First-principles data

Formula & Symmetry & System & Method & Remark & Result \\
\hline
non-crystalline InGaZnO$_4$ & - & In atom (bonded to 6 O; 3.32 Å from the defect) at interstitial H (charge +1; as a hydroxyl; nearest metals In at 2.3 Å, Ga at 2.4 Å, In at 2.5 Å, Ga at 2.6 Å and Ga at 2.9 Å) & r2SCAN & not checked against measurements; a learned potential made the glass; without the cell's charged background, about 0.2 eV higher per unit of positive charge; with the core hole its sign may differ & initial-state In 1s core-level shift (CLS) from the mean In binding energy in the defect-free film 0.10 eV; initial-state In 1s core-level binding energy shift relative to the same atom in the defect-free structure 0.06 eV \\
β-Ga2O3 & C2/m & interstitial As, in the lowest form on its migration path & r2SCAN & a rival form or path lies close; not checked against measurements & defect relaxation volume in charge state +3 at E$_F$ = E$_{VBM}$ 20.9 Å³; relaxation volume for q = +3, E$_F$ at the CBM 42.6 Å³ \\
amorphous AlN & - & reaction Al-N + NH3 → Al-NH2 + H-N of one molecule with one Al-N bond, at one 1.9 Å bond picked as typical, with the attacked Al bonded to 4 N, and the leaving N to 4 Al at angles of 112°, 116° and 121° to the bond, in the product & r²SCAN+rVV10 & a learned potential made the glass; other bonds change too; the attacked bond doesn't fully break & net atomic charge on the attacked Al (Bader) 2.44 e; QTAIM charge of the leaving N atom -2.00 e; partial charge (Bader) on the molecule's N -1.67 e; q$_{Bader}$(transferred H) 0.36 e \\
SnO$_2$ (tetragonal, P42/mnm) with 3.12% Mo occupancy of the Sn site (8.6×10²⁰ cm⁻³) & - & periodic array of neutral dopants, at the undoped r2SCAN lattice, no spin-orbit coupling & r2SCAN & not checked against measurements; dopant states pin the Fermi level, so the carrier count is an estimate & mean energy of the second-lowest majority-spin Mo d level in the conduction band (above the valence band edge) 2.86 eV; bottom of the second-lowest majority-spin Mo d level in the conduction band (above the valence band edge) 2.85 eV; top of the second-lowest majority-spin Mo d level in the conduction band (above the valence band edge) 2.87 eV; filling of the second-lowest majority-spin Mo d level in the conduction band 0.0 %; share on Mo of the second-lowest majority-spin Mo d level in the conduction band 77 % \\
molybdenum disilicide & I4/mmm, tetragonal & O$_{\mathrm{i}}$ & r2SCAN & - & relaxation volume V$_{rel}$ calculated with a supercell of 225 lattice sites 11.0 Å³; separation between the defect atom and its nearest Si neighbour 1.79 angstrom; Q$_{Bader}$(O), defect atom -1.67 e \\
amorphous In-Zn oxide (In:Zn = 1:3) & - & 54 Zn atoms, defect-free, quenched sample 4 & HSE06 on r²SCAN geometries & such values missed their lab check; a learned potential made the glass & average absolute nuclear quadrupole coupling constant C_Q of ⁶⁷Zn across all sites 21.3 MHz; mean absolute ⁶⁷Zn quadrupolar coupling constant C_Q over the 45 sites coordinated by 4 O atoms 21.3 MHz; mean absolute ⁶⁷Zn quadrupolar coupling constant C_Q over the 8 sites coordinated by 5 O atoms 17.7 MHz \\
interstitial H in amorphous In-Zn oxide (In:Zn = 1:1) & - & - & DD-PBE0 & a learned potential made the glass; not checked against measurements; in r2SCAN it would probably ionise first at some sites; a larger cell would probably lower r2SCAN's barrier at some sites & standard deviation over sites of the lowest single-hop migration barrier for H moving between metal atoms, charge state -1 0.35 eV \\
rutile-structured TiO$_2$ with 1 magnesium substituted for titanium and 1 missing oxygen atom per 8 formula units & - & lowest arrangement found, (110) film clamped to the lattice of RuO2, space group P1, the ideal rutile cell's axes a ≤ b, single domain at 0 K and fixed strain & LDA & the same calculation in r2SCAN+rVV10 missed its lab check; for one orientation of the dopants; the cell is polar, so this may be a frozen ferroelectric's response; undoped rutile TiO2 comes out much too soft & avg. static dielectric constant κ 99.1; static relative permittivity along the film normal 82.0; static relative permittivity along the a axis 76.5; static relative permittivity along the b axis 77.1; static relative permittivity along the c axis 144 \\
free pair of neutral zinc and arsenic atoms & - & lowest electronic state found, spin-unrestricted & scalar-relativistic r²SCAN & - & 2M_S at R = 2 Å 1; 2M_S at R = 2.2 Å 3; 2M_S at R = 2.4 Å 3 \\
diamond cubic silicon & Fd$\bar{3}$m, cubic & Cl$_{\mathrm{i}}$, charge +1 & r2SCAN & such values missed their lab check; one k-point can split like atoms by about 0.3 eV; the frozen core may make Si's shifts 10 to 20% too large & Si 2p XPS binding energy shift from the pristine host (initial-state approximation, one atom 3.6 Å away from the defect center) 0.39 eV; Si 2p binding-energy shift from the defect-free crystal in the initial-state approximation (average of 5 atoms 3.7 Å from the defect center) 0.37 eV; Si 2p XPS binding energy shift from the pristine host (initial-state approximation, one atom 4.2 Å away from the defect center) 0.24 eV \\
N2H4 adsorbed on bare Cu(111) & - & coverage 1.14 per nm², intact & r²SCAN+rVV10 & - & E$_{def}$,surf 0.11 eV; adsorbate deformation energy 0.15 eV; adsorbate-surface interaction energy E$_{int}$ at the adsorbed geometry -1.25 eV; non-local van der Waals contribution to the adsorption energy -0.27 eV; ΔZPVE upon adsorption 0.07 eV; top harmonic vibrational wavenumber of the adsorbate 3479 cm^-1 \\
Si2N2O & Cmc21 & Al on Si's site next to a vacancy of O, charge -1, atom: Si with 3 N at 1.78 to 1.79 Å, 1.4 Å from the defect & r2SCAN & the vacancy's electrons may be shared out unevenly & ground-state Bader charge of Si 1.67 e; Bader charge difference Δq of Si (defective minus pristine crystal) -1.46 e \\
Hf$_{0.5}$Zr$_{0.5}$O$_2$ (polar orthorhombic Pca2₁) doped with Sr on 3.12% of the cation sublattice and charge-balanced by vacancies on 1.56% of O sites & - & stress-free, one quasi-random Zr16Hf15SrO63 cell, uniform polarization reversal through the tetragonal structure & LDA & the same calculation in r2SCAN+rVV10 missed its lab check; real films switch at far lower fields & homogeneous-switching coercive field from the path's steepest slope, forward 9.6 MV/cm; E$_c$ (intrinsic, max. path slope, backward) 7.5 MV/cm \\
wurtzite gallium nitride & - & nearest-neighbor V$_{\mathrm{Ga}}$–H$_{\mathrm{i}}$ pair, net spin 2 μB at charge 0 and 1 μB at charge -1 & DD-r²SCAN & the spin is unsure; other motions may carry the capture; the carrier moves to other atoms on the way, and a lower barrier may exist; such barriers missed their lab check, and real ones can be far lower & activation barrier for capture of a hole at charge -1, Marcus model 0.41 eV \\
a free-standing (100) film of 6 cation layers cut from non-polar orthorhombic (Pbcn) ZrO2 & - & indexed on a 5.0 × 5.6 × 5.2 Å cell, at +1.5% biaxial strain, bare & LDA on r²SCAN+rVV10 geometries & not checked against measurements; the Pbcn crystal isn't quite a minimum & surface energy σ (mean of both faces, relative to the equally strained crystal) 1.9 J/m^2; total energy referenced to the zero-strain bulk monoclinic phase (space group P21/c) 816.2 meV per cation; vacuum-level difference ΔE$_{vac}$ between the two sides (absolute value) 0.00 eV \\
LaPt2Ge2 & P4/nmm & r2SCAN structure & HSE06 + Boltzmann transport with a constant mean free path & the same calculation in r2SCAN missed its lab check; so anisotropic that a polycrystal's value can lie far from the mean & n$_H$(295 K) from the magnitude of the mean Hall coefficient 4.59 ×10²² cm⁻³; ratio of Hall mobility to mean free path (in nm) at 295 K 0.923 cm²/Vs \\